crystal; space group; system; method; remark; result
CuRh5Al9; R3, no. 146; -; DFT (PBEsol); -; average DOS within approximately ±0.4 eV of the Fermi level 0.433 states/eV per atom
Fe9Se10; P-1, no. 2; -; DFT (PBEsol); doubtful; "average DOS within approximately ±0.4 eV of the Fermi level 0.919 states/eV per atom; spin polarization near the Fermi level -12.46 %; largest on-site spin moment 2.553 μ_B"
Sc3Ag3VTe8; R-3m, no. 166; -; DFT (r2SCAN); -; "average DOS within approximately ±0.4 eV of the Fermi level 0.334 states/eV per atom; spin polarization near the Fermi level 38.99 %; largest on-site spin moment 1.871 μ_B"
NiAl; Pmmn, no. 59; -; DFT (r2SCAN); -; "average DOS within approximately ±0.4 eV of the Fermi level 0.439 states/eV per atom; ΔE relative to the CsCl-type structure 69.39 meV/atom"
Rh3CuZn4; Cmcm, no. 63; -; DFT (r2SCAN); -; average DOS within approximately ±0.4 eV of the Fermi level 0.308 states/eV per atom
HfTi2PdNi3P4; Pm; at 8 GPa; DFT (PBEsol); -; average DOS within approximately ±0.4 eV of the Fermi level 0.358 states/eV per atom
Mg2HfZrRh2Ga2; P-4m2, no. 115; P-4m2 order with 67% unlike pairs; BEEF-vdW; -; "average DOS within approximately ±0.4 eV of the Fermi level 0.579 states/eV per atom; energy relative to the P-4m2 ordering with 100% unlike pairs 41.87 meV/atom"
Ta2NbWSe8; Pmm2; +1.5% biaxial strain in the (010) plane; r2SCAN+rVV10; -; "average DOS within approximately ±0.4 eV of the Fermi level 0.534 states/eV per atom; strain energy per atom 6.372 meV/atom; average in-plane stress (tensile positive) 3.119 GPa"
PdSe2; Pa-3, no. 205; at 4 GPa; WC; -; average DOS within approximately ±0.4 eV of the Fermi level 0.556 states/eV per atom
Mg3Cu2Pb2P4; P-3m1; -; DFT (r2SCAN); -; average DOS within approximately ±0.4 eV of the Fermi level 0.146 states/eV per atom
ReSn3S6Se2; Pm, no. 6; -; r2SCAN+rVV10; -; "average DOS within approximately ±0.4 eV of the Fermi level 0.220 states/eV per atom; spin polarization near the Fermi level 22.06 %; largest on-site spin moment 1.253 μ_B"
Ge3Si2C; P3m1, no. 156; +2% biaxial strain in the (10-10) plane, other dimensions held; DFT (r2SCAN); -; "average DOS within approximately ±0.4 eV of the Fermi level 0.113 states/eV per atom; strain energy per atom 10.50 meV/atom; average in-plane stress (tensile positive) 4.516 GPa"
Nb6Cu7; R-3m, no. 166; -; DFT (r2SCAN); -; average DOS within approximately ±0.4 eV of the Fermi level 0.964 states/eV per atom
Mo6Pt7; R-3m, no. 166; -; DFT (r2SCAN); -; average DOS within approximately ±0.4 eV of the Fermi level 0.828 states/eV per atom
Y4GeBiSe2; Imma; at 0.5 GPa; r2SCAN-L; -; average DOS within approximately ±0.4 eV of the Fermi level 0.285 states/eV per atom
FeCo3; Pmmn, no. 59; at 2.5 GPa; DFT (PBEsol); -; "average DOS within approximately ±0.4 eV of the Fermi level 1.583 states/eV per atom; spin polarization near the Fermi level 2.71 %; largest on-site spin moment 2.280 μ_B"